Calculated properties

Calculations on the reaction between adsorbed Al(N(CH3)2)2 and adsorbed RuF5 yielding Al(N(CH3)2)2F and RuF4 adsorbates on aluminum-terminated RuAl(100) with rev-vdW-DF2 (remark: this method puts whole depositions too far uphill) yield a reaction energy E<sub>rxn</sub>, non-interacting separate adsorbates of -2.72 eV.